DFT results

1. interstitial O near the a-La₂O₃/a-SiO₂ interface, 4.8 Å into the amorphous SiO2 from interface 2, bonded to 1 O + 1 Si at charge 0, bonded to 2 Si at charge -2: DFT-HSE06 (remark: one site in one model; one charge is only metastable; includes a wider rearrangement of the stack; the defect moves or rebonds away from this site; not converged with the cell's size; its depth differs with its charge; this method missed its lab check) (-1/-2) charge transition level above the VBM of amorphous La₂O₃ -0.43 eV, E_CBM(a-La₂O₃) − ε(-1/-2) 5.15 eV, (-1/-2) charge transition level above the VBM of amorphous SiO₂ 1.78 eV, E_CBM(a-SiO₂) − ε(-1/-2) 5.69 eV
2. bilayer of HfSSe (S-Hf-Se from the bottom) on HfSSe (Se-Hf-S from the bottom) in AcB CaB stacking, sites lettered from the bottom, anions in capitals: HSE06-D3(BJ) on r2SCAN+rVV10 geometries (remark: not checked against measurements) electrostatic potential step Δφ across the slab (vacuum above minus below) -6.6 mV
3. Tm-doped monoclinic ZrO₂ (P21/c) with Tm on 12.5% of cation sites and charge-compensating vacancies on 3.12% of O sites, stress-free, one quasi-random Zr28Tm4O62 cell: DFT (LDA) (remark: not checked against measurements) energy referenced to the polar Pca21 structure -17.3 meV per formula unit
4. reaction Co(CH3CH(CH2)NC(CH3)NCH(CH3)CH3)(iPr-amd)* → Co(iPr-amd)* + CH3CH(CH2)NC(CH3)NCH(CH3)CH3* on Co(0001), iPr-amd: N,N'-diisopropylacetamidinate: harmonic transition-state theory on r2SCAN+rVV10//rev-vdW-DF2 (remark: the same calculation in rev-vdW-DF2 missed its lab check on barriers; its magnetic state may differ from rev-vdW-DF2's; the barrier may be far too high, as the path may not begin at the reactant's lowest pose) log10(k1/s⁻¹), forward step, T = 200 °C 8.7, log10(k1/s⁻¹), forward step, T = 300 °C 9.7, log10(k1/s⁻¹), forward step, T = 400 °C 10.4
5. m-HfO₂, Nb_Hf–Y_Hf complex, charge +1, spin 1/2, about C1 symmetry, nucleus: Hf with 7 O at 2.03 to 2.29 Å, 2.14 Å from the atom with the most spin: DD-PBE0 on HSE06 geometries spin density integrated over the atom's Voronoi cell -0.014 electrons
6. Ru(CO)₄ adsorbed on an aluminum-terminated RuAl(100) slab precovered with 13.0 hydrogen atoms per nm², 1.07 nm² cell: rev-vdW-DF2 (remark: the layer rearranges into a higher form than its reference, and a lower one may exist; it may split as it lands) maximum C–O bond distance in the adsorbate 1.33 Å
7. amorphous Ga-Zn-O with Ga:Zn = 1:1, O atom (neighbours Ga at 1.87 Å (which has 4 O), Zn at 1.97 Å (4 O), Zn at 2.05 Å (4 O), Zn at 2.07 Å (4 O)), defect-free, quenched sample 7: HSE06 ΔSCF on r2SCAN geometries (remark: not checked against measurements; a learned potential made the glass) O 1s chemical shift in binding energy, referenced to the average of all O sites in the defect-free film 0.27 eV
8. W diffusion along the Σ3(112)[11̄0] symmetric tilt GB in fcc Rh: DFT-PBEsol (remark: the same calculation in r2SCAN missed its lab check) energy change on segregation from the lowest-energy site in bulk Rh (negative if energetically favourable) -0.07 eV